Q: What does rev-vdW-DF2 give for the band of the Si-H stretch of SiH bonded to two C and Si (one mode per cell) at the reacting site after the step C2H2(g) → C2H2* (at the two atoms of one dimer (bare Si and bare Si)) on otherwise H-covered 3C-SiC(001)-2×1 (lateral cell size 1.5 nm²) (remark: not checked against measurements; the product may have lower forms)?
A: The IR band intensity per simulation cell (electric field along the surface normal) is 14 km/mol.

Task: estimate the r2SCAN on r2SCAN+rVV10 geometries result for intact adsorbed EtOH on Si(100)-(2×1), with one OH and one H on each dimer, and every OH on the same side of the row (coverage 0.85 per nm²).
Answer: vacuum level with the adsorbate relative to that of the adsorbate-free surface 0.11 eV

Task: estimate the rev-vdW-DF2 result for iodine transfer from adsorbed Ta(NH2)I4 to the N-terminated ε-TaN(10-11) surface to form adsorbed Ta(NH2)I3 (remark: this method missed its lab check; the barrier may be far too high, as the path may not begin at the reactant's lowest pose).
Answer: ETS − EIS, with the adsorbed reactant as initial state 0.66 eV

Task: estimate the PBEsol on HSE06 geometries result for a vacancy of C in C (Fd-3m) (charge -2, spin 1, about C3v symmetry, nucleus: C with 4 C at 1.50 to 1.56 Å, 1.5 Å from the atom with the most spin, mean of 6 alike) (remark: not a gapped ground state in this method).
Answer: ¹³C isotropic hyperfine parameter a_iso -4.87 MHz, ¹³C anisotropic hyperfine parameter b (A∥ = a + 2b) 0.88 MHz and Voronoi spin population of the atom 0.007 electrons

Task: estimate the harmonic transition-state theory on r2SCAN+rVV10//rev-vdW-DF2 result for the reaction Mo(CH2CHCH2)Cp(CO)2* + O* → Mo(CH2CHCH2)(CO)2* + cyclo[CH(O)CHCHCHCH]* on Mo(110) (remark: the same calculation in rev-vdW-DF2 missed its lab check on barriers; the saddle is only one stage's, and another may be higher; DFT didn't follow the whole path).
Answer: log10 of the forward rate constant in s⁻¹ at 200 °C, per site at unit coverages -26.0, log10 of the forward rate constant in s⁻¹ at 300 °C, per site at unit coverages -19.2, log10 of the forward rate constant in s⁻¹ at 400 °C, per site at unit coverages -14.5 and common logarithm of the rate constant of the back reaction in s⁻¹ per site, at 300 °C and unit coverages -9.7

Task: estimate the PBEsol ΔSCF on r2SCAN+rVV10 geometries result for a C atom (in C3H5O2; bonded to 2 H and 2 C) of reacted EtCOOH (split into C3H5O2 (on Hf) and H (on O)) on hydroxylated monoclinic HfO2(-111), with 2.3 terminal OH and 2.3 bridging OH per nm² (coverage 0.76 per nm²) (remark: its lab check passed, but had no case like this; other products may be lower).
Answer: C 1s XPS peak position on a binding-energy scale zeroed at the adsorbate-free surface's vacuum level and calibrated with one measured line 290.56 eV

Q: What does PBEsol on rescaled r2SCAN geometries give for Cl_i in cubic AuAl2 (Fm-3m) (minimum-energy position, for HCl decomposing to dissolved Cl and free H2) (remark: not checked against measurements)?
A: The E_sol (no ZPE) is 3.14 eV and the ΔE_sol (with r2SCAN ZPE correction) is 3.11 eV.

Task: estimate the LAK on r2SCAN geometries result for an In atom (bonded to 4 O; 2.66 Å from the defect) at interstitial H (charge +1; as a hydroxyl; nearest metals Zn at 2.4 Å, Zn at 2.5 Å, In at 2.7 Å, Ga at 2.7 Å and Zn at 2.8 Å) in amorphous InGaZnO4 (cooled at 3 K/ps) (remark: such values missed their lab check, which had only other elements; a learned potential made the glass; includes a lasting rearrangement of the glass).
Answer: C_Q (e²qQ/h) of ¹¹⁵In -293 MHz

Q: What does r2SCAN with HSE06 band edges give for P_Al in corundum (Al2O3) (growth conditions chosen to minimise the dopant's formation energy, chemical potentials of 0 eV (P) and -2.95 eV (Al) referenced to the elements) (remark: not checked against measurements)?
A: The formation energy in the +2 charge state with the Fermi level at the valence band maximum is -4.55 eV, the formation energy in the +1 charge state with the Fermi level at the valence band maximum is 0.36 eV, the formation energy in the 0 charge state with the Fermi level at the valence band maximum is 4.94 eV, the formation energy in the -1 charge state with the Fermi level at the valence band maximum is 10.99 eV, the formation energy in the -2 charge state with the Fermi level at the valence band maximum is 17.39 eV and the midgap formation energy is 3.56 eV.

Q: What does HSE06-D3(BJ)//r2SCAN+rVV10 give for the reaction N-SiH2I* + H → N-SiHI* + H2 (hydrogen abstraction by a radical; following N-H* + SiH2I2 → N-SiH2I* + HI; the grafted Si is bonded to one NH of the surface) on β-phase Si3N4(0001) at coverages of 6.0 NH2 nm⁻² and 6.0 NH nm⁻² (periodic cell with a 1.50 nm² cross section) (remark: not checked against measurements; no other adsorption site was searched)?
A: The binding energy of the reactant to the surface (negative if bound) is -0.01 eV.

Q: What does harmonic transition-state theory on optB88-vdW//rev-vdW-DF2 give for the reaction Rh(C2H4)2(Cp)* → Rh(cyclo[CCHCHCHCH])(C2H4)2* + H* on Rh(111) precovered with 1.9 (Cp) per nm² (simulation cell of 1.57 nm² in the surface plane) (remark: the same calculation in rev-vdW-DF2 missed its lab check on clean surfaces' barriers; any barrier to entering the layer is left out; may be too fast, as any rise to the separated fragments isn't counted)?
A: The common logarithm of the reaction probability per surface collision from the gas phase at 300 °C, layer blocking not included is 0.0.

Task: estimate the r²SCAN result for interstitial H (charge 0; as a hydroxyl; nearest metals Ga at 2.1 Å, Ga at 2.4 Å, In at 2.7 Å, Ga at 2.7 Å and Ga at 3.3 Å) in amorphous In-Ga oxide (In:Ga = 1:5) (remark: not checked against measurements; a learned potential made the glass; this form is never the stable one in HSE06).
Answer: overall ESR hyperfine broadening from In, Ga and H nuclei (standard deviation σ) 115.3 mT, rms width of the whole ESR spectrum from In, Ga and H hyperfine coupling with the dominant nucleus omitted 12.4 mT and spin participation number divided by the number of atoms in the cell (N ≈ 180) 0.026

Task: estimate the transition-state theory with Eckart tunneling on ωB97M-V//ωB97X-D3(BJ) result for the formation of Mo(HCOO)(OH)Br2 from MoO2Br2 and HCHO via gas-phase addition (remark: not checked against measurements; needs a change of spin, so may be far slower; may be far slower at low pressure).
Answer: log10 of the per-collision reaction probability for the singlet pathway at 100 °C in the high-pressure limit -34.5, log10 of the per-collision reaction probability for the singlet pathway at 200 °C in the high-pressure limit -29.0, log10 of the per-collision reaction probability for the singlet pathway at 300 °C in the high-pressure limit -25.2 and log10 of the per-collision reaction probability for the singlet pathway at 400 °C in the high-pressure limit -22.4

Task: estimate the PBE0-D3(BJ) result for the gas-phase reaction SnCl3(OtBu) → SnCl3 + OtBu.
Answer: r(Sn-O), leaving ligand, reactant geometry 1.927 Å, summed Wiberg-Mayer bond order to the departing ligand 0.78, relaxed force constant (1/compliance constant) of the scissile bond 351 N/m, q_Bader(leaving ligand) in the reactant -0.56 e and electronic dissociation energy with fragments kept at their geometries in the reactant 309 kJ mol⁻¹

Task: estimate the r2SCAN+rVV10 result for the band of the rock of CH2 bonded to C and N (mixed with the rock of CH3 bonded to C; the lower in wavenumber of 2 such; 2 modes per cell) at the reacting site after the step Ge-H* + Hf(NEtMe)4 → Ge-Hf(NEtMe)3* + HNEtMe on Ge(100)-(2×1), with one H on each dimer atom (1.3 nm² cell) (remark: the product may have lower forms).
Answer: weight of the assigned motion in the band 46 %

Q: What does r2SCAN+rVV10 give for the removal of one surface atom as InF3(g) on fluorinated bixbyite In2O3(111) with 3.4 μ-F per nm², after each of 3.4 O per nm² was exchanged for 2 F (lateral cell area of 1.78 nm²) (remark: not checked against measurements; a rebuilt layer, which a real surface needn't reach; an upper bound)?
A: The energy of removal at the most favourable site found, using surface ligands where any are needed is 5.36 eV.